Calculated properties

Calculations on Ca2MnTiO5 (Ima2) with r²SCAN+U yield a V/N of 12.7 Å^3/atom.
Calculations on the (110) surface of Pu2AlSi2 (Immm) with DFT (r2SCAN) yield a surface formation energy of 1.26 J m⁻².
With G0W0 from r²SCAN, with spin-orbit coupling where it matters, at 300 K, we obtain for orthorhombic Au2SnO3 (P2_12_12_1, orthorhombic) a G0W0 electron density-of-states effective mass of 1.13 m_e.
With DFT (r2SCAN), we obtain for a betaII-trilithium vanadate(010) slab an E_vac − E_VBM of 6.54 eV.
Calculations on tetragonal CrNi6In (P4/mmm, tetragonal) with DFT (r2SCAN) yield a V/N of 11.8 Å^3/atom.
Calculations on cubic Ta3SiN4 (Pm-3m, cubic) with DFT (r2SCAN) yield a r.m.s. velocity on the Fermi surface of 9.60 10⁵ m/s, a Drude plasma frequency for E ∥ a of 8.95 eV, an ωp,b of 8.95 eV and an ωp,c of 8.95 eV.
With DFT (r2SCAN), we obtain for tetragonal HfIrAl5 (P4/mmm, tetragonal) a total magnetic moment per atom of 0.00 μ_B/atom.
With DFT (r2SCAN), we obtain for PaSc3Ru3 (R-3) a formation energy from the elements of -0.44 eV per atom.